Computed values

## cubic Laves phase PuPt2
SOGGA results
compression modulus: 200 GPa